w-aluminium nitride, vacancy–Be complex (VN–BeAl), charge +1, spin 1/2, about Cs symmetry by PBEsol on HSE06 geometries => net spin magnetization summed over all Al sites 0.66 electrons, net spin magnetization summed over all Be sites 0.05 electrons, net spin magnetization summed over all N sites 0.28 electrons
initially pristine α-MoO$_{3}$(010) with HCl adsorbed at 7.0 nm⁻², 1.29 nm² cell by r2SCAN+rVV10 (remark: a rebuilt layer, which a real surface needn't reach; from a provisional projection; the slab may be too thin) => average ICOHP of the intact Mo–O back bonds before surface modification (lifted surface Mo bonded to 1 added Cl) -5.71 eV, bond-averaged ICOHP after modification between a lifted surface Mo bound to 1 added Cl and the O neighbours to which it is still back-bonded -6.60 eV
the reaction Ni(s) + N2O(g) → NiO(s) + N2(g) by optB88-vdW//rev-vdW-DF2 (remark: not checked against measurements) => ΔE$_{elec}$ of reaction -2.06 eV, ΔG at 200 °C with each gas at 1 bar -2.06 eV, ΔG at 300 °C with each gas at 1 bar -2.05 eV, ΔG at 400 °C with each gas at 1 bar -2.05 eV
gaseous S(NEt2)2, name: bis(diethylamido)sulfur by G0W0@ωB97X-D3(BJ)//ωB97X-D3(BJ) (remark: not checked against measurements) => ionization energy of occupied level 18, counted from the highest, degenerate levels grouped 20.1 eV, ionization energy of occupied level 19, counted from the highest, degenerate levels grouped 20.9 eV, ionization energy of occupied level 20, counted from the highest, degenerate levels grouped 21.5 eV, ionization energy of occupied level 21, counted from the highest, degenerate levels grouped 23.0 eV, ionization energy of occupied level 22, counted from the highest, degenerate levels grouped 23.9 eV, ionization energy of occupied level 23, counted from the highest, degenerate levels grouped 24.3 eV
Pd diffusion along the Cu(111)/Ti-terminated TiN(111) coincidence interface, matched at 4:3 surface cells, rotated by 30°, TiN strained by -2.4% and -2.4% by DFT (r2SCAN) (remark: this method missed its lab check; an idealized interface) => energy of Pd in the substitutional position above its ground-state configuration there 0.00 eV, energy of the Pd_Cu–v_Cu pair above the most favourable Pd configuration there 0.90 eV
hydroxylated bixbyite In$_{2}$O$_{3}$(111) (3.4 bridging OH nm⁻²), reaction O-H* + Ti(OiPr)4 → O-Ti(OiPr)3* + iPrOH (first ligand exchange), 1.78 nm² cell by RPBE//r2SCAN+rVV10 (remark: not checked against measurements; a more strongly bound state lies off this path) => adsorption energy before reaction (negative if bound) 0.81 eV
amorphous oxide with a metal composition of In:Ga:Zn = 2:3:1, Ga atom (bonded to 4 O; 3.90 Å from the defect) at an O vacancy (charge 0; the missing O was bonded to 2 Ga and 1 Zn; nearest metals Ga at 0.9 Å, Ga at 2.0 Å, Zn at 2.2 Å, Zn at 2.9 Å and Ga at 3.2 Å) by LAK on r2SCAN geometries (remark: such values missed their lab check; a learned potential made the glass; includes a lasting rearrangement of the glass) => nuclear quadrupole coupling constant C_Q of ⁷¹Ga -15.3 MHz
the reaction Ru(acac)3* → Ru(acac)2* + acac* on Ru(10-15) precovered with 1.2 acac per nm², 1.69 nm² cell, acac: acetylacetonate by harmonic transition-state theory on RPBE//rev-vdW-DF2 (remark: the barrier may be far too high, as the path may not begin at the reactant's lowest pose; may be too fast, as any rise to the separated fragments isn't counted) => log10 of the probability of reaction per impinging gas molecule at 300 °C, provided the layer does not block it -21.4